Measurements on BP (F-43m) find a Debye temperature of 985 K.
Q: What does HSE06+D3 give for zinc blende BP (space group F4̄3m)?
A: The Debye temperature (Θ_D) is 1118 K.

Experiment gives K0.30MoO3 (alloy, C2/m) a Debye temperature of 320 K (calorimetric, low-temperature specific heat).
Task: estimate the HSE result for K3Mo10O30 (space group C2/m).
Answer: Debye temperature (Θ_D) 358 K

Experimentally, Hf2InC (P63/mmc) has a Debye temperature of 330 K (211 MAX phase, calorimetric).
Q: What does HSE give for Hf₂InC MAX phase?
A: The Debye temperature (Θ_D) is 383 K.

As measured, CdO (Fm-3m) has a Debye temperature of 415 K (cubic).
Q: What does HSE06+D3 give for the cadmium oxide CdO (space group Fm3̄m)?
A: The Debye temperature (Θ_D) is 376 K.

Experimentally, Al (Fm-3m) has a Debye temperature of 390 K (fcc, calorimetric, approximate).
Q: What does r2SCANh give for Al (space group Fm-3m)?
A: The Debye temperature (Θ_D) is 530 K.

Q: What does HSE06+D3 give for the gadolinium silver germanide GdAgGe (space group P6̄2m)?
A: The Debye temperature (Θ_D) is 320 K.

In the lab, GaS (P63/mmc) shows a Debye temperature of 215 K (hexagonal).
Task: estimate the PBE0 result for β-GaS (space group P6₃/mmc).
Answer: Debye temperature (Θ_D) 206 K

Task: estimate the r2SCANh result for the chromium phosphide CrP₄ (space group C2/c).
Answer: Debye temperature (Θ_D) 637 K